Na3TeF (space group Pm-3m), at 4 GPa | B1WC | calculated band gap: 3.8 eV
CuMgZnAlTe4 (space group I-4) | hybrid DFT (HSE06) | calculated band gap: 2.4 eV
Ba2MnTeO6 (space group Fm-3m) | hybrid DFT (HSE06) (remark: not the ground state) | calculated band gap: 2.3 eV
AcCuF6 (space group C2/m), at 7.5 GPa | hybrid DFT (HSE06) | calculated band gap: 4.0 eV